{"compound": "In3GaTe2Se2", "space_group": "P3m1", "system": "+1% uniaxial strain along [1-100]", "method": "PBE+D3(BJ)", "strain energy per atom [meV per atom]": 0.423, "uniaxial stress (tension positive) [GPa]": 0.543}
{"compound": "orthorhombic CoNiPt2", "space_group": "Cmmm", "system": "+1% equibiaxial strain in (010)", "method": "MACE-MPA-0 (machine-learned potential)", "strain energy per atom [meV per atom]": 2.139, "mean biaxial stress (tension positive) [GPa]": 2.501}
{"compound": "tetragonal Hf4N5Nb", "space_group": "I4/mmm", "system": "+2.4% equibiaxial strain in (100)", "method": "PBE", "strain energy per atom [meV per atom]": 19.52, "mean biaxial stress (tension positive) [GPa]": 11.07}
{"compound": "rhombohedral CaCdF4", "space_group": "R-3m", "system": "+0.75% equibiaxial strain in (10-10)", "method": "PET-OMat-S (machine-learned potential)", "strain energy per atom [meV per atom]": 0.525, "mean biaxial stress (tension positive) [GPa]": 0.820}
{"compound": "monoclinic Al2B3N5", "space_group": "Cm", "system": "-1.5% equibiaxial strain in (001)", "method": "PET-OMat-S (machine-learned potential)", "strain energy per atom [meV per atom]": 6.520, "mean biaxial stress (tension positive) [GPa]": -8.008}
{"compound": "monoclinic AlAs5Ga7P3", "space_group": "Cm", "system": "-1.5% uniaxial strain parallel to [001]", "method": "GFN1-xTB (tight binding)", "strain energy per atom [meV per atom]": 1.411, "uniaxial stress (tension positive) [GPa]": -1.316}
{"compound": "hexagonal GaLuO3", "space_group": "P63/mmc", "system": "-2.4% equibiaxial strain in (11-20)", "method": "PBE", "remark": "doubtful", "strain energy per atom [meV per atom]": 11.72}
{"compound": "Co2Pd", "space_group": "Immm", "system": "+1.5% biaxial strain in the (001) plane", "method": "MEAM (force field)", "strain energy per atom [meV per atom]": 7.126, "mean biaxial stress (tension positive) [GPa]": 6.044}
{"compound": "cubic AlIn3P4", "space_group": "P-43m", "system": "-2.4% equibiaxial strain in (001)", "method": "SevenNet-0 (machine-learned potential)", "strain energy per atom [meV per atom]": 8.585, "mean biaxial stress (tension positive) [GPa]": -2.329}
{"compound": "orthorhombic Co3Ni2Si10", "space_group": "Immm", "system": "-1.2% uniaxial strain parallel to [100]", "method": "PET-OMat-S (machine-learned potential)", "strain energy per atom [meV per atom]": 0.924, "uniaxial stress (tension positive) [GPa]": -1.888}
{"compound": "SnC", "space_group": "P63mc", "system": "-1.6% uniaxial strain along [1-100]", "method": "PET-MAD-S 1.6 (machine-learned potential)", "strain energy per atom [meV per atom]": 2.908, "uniaxial stress (tension positive) [GPa]": -3.621}
{"compound": "rhombohedral CdGeMgO6Sn", "space_group": "R3", "system": "-2% uniaxial strain parallel to [1-100]", "method": "PET-MAD-S 1.6 (machine-learned potential)", "strain energy per atom [meV per atom]": 3.777, "uniaxial stress (tension positive) [GPa]": -5.504}
{"compound": "K2Te", "space_group": "Fm-3m", "system": "+0.5% biaxial strain in the (110) plane", "method": "LDA", "strain energy per atom [meV per atom]": 0.181, "mean biaxial stress (tension positive) [GPa]": 0.136}
{"compound": "monoclinic Ge2IrNi7Si6", "space_group": "Pm", "system": "+2% equibiaxial strain in (001)", "method": "MACE-MPA-0 (machine-learned potential)", "strain energy per atom [meV per atom]": 6.785, "mean biaxial stress (tension positive) [GPa]": 4.123}
{"compound": "tetragonal Pb2SSe", "space_group": "P4/nmm", "system": "+0.75% [100]/[001] shear strain", "method": "LDA", "strain energy per atom [meV per atom]": 0.064, "σ_shear [GPa]": 0.098}
{"compound": "hexagonal CFKO3Sr", "space_group": "P-6m2", "system": "+4.5% uniaxial strain parallel to [0001]", "method": "LDA", "strain energy per atom [meV per atom]": 10.85, "uniaxial stress (tension positive) [GPa]": 4.808}
{"compound": "tetragonal strontium titanate", "space_group": "I4/mcm", "system": "+1.5% [110]/[001] shear strain", "method": "PET-OMAD-S (machine-learned potential)", "strain energy per atom [meV per atom]": 0.832, "σ_shear [GPa]": 1.520}
{"compound": "TaW", "space_group": "Cmmm", "system": "-1.2% biaxial strain in the (100) plane", "method": "EAM (force field)", "strain energy per atom [meV per atom]": 5.409, "mean biaxial stress (tension positive) [GPa]": -4.298}
{"compound": "trigonal AlGaN2", "space_group": "P3m1", "system": "+1.5% equibiaxial strain in (0001)", "method": "PBE", "strain energy per atom [meV per atom]": 6.325, "mean biaxial stress (tension positive) [GPa]": 6.056}
{"compound": "trigonal CHfN2Ti2", "space_group": "P3m1", "system": "+1.2% equibiaxial strain in (0001)", "method": "PET-OMat-S (machine-learned potential)", "strain energy per atom [meV per atom]": 4.646, "mean biaxial stress (tension positive) [GPa]": 5.883}
{"compound": "monoclinic CoNi6Pt7", "space_group": "C2/m", "system": "+0.5% uniaxial strain parallel to [001]", "method": "MACE-MPA-0 (machine-learned potential)", "strain energy per atom [meV per atom]": 0.206, "uniaxial stress (tension positive) [GPa]": 0.986}
{"compound": "wurtzite ZnS", "space_group": "P63mc", "system": "-0.75% biaxial strain in the (10-10) plane", "method": "PET-MAD-S 1.6 (machine-learned potential)", "strain energy per atom [meV per atom]": 0.866, "mean biaxial stress (tension positive) [GPa]": -0.983}
{"compound": "BeZnSTe", "space_group": "Cm", "system": "+0.8% biaxial strain in the (001) plane", "method": "MACE-MPA-0 (machine-learned potential)", "strain energy per atom [meV per atom]": 0.776, "mean biaxial stress (tension positive) [GPa]": 0.731}
{"compound": "cubic BST50 (BaSrTi2O6)", "space_group": "Fm-3m", "system": "+0.75% equibiaxial strain in (001)", "method": "PBEsol", "strain energy per atom [meV per atom]": 1.468, "mean biaxial stress (tension positive) [GPa]": 2.674}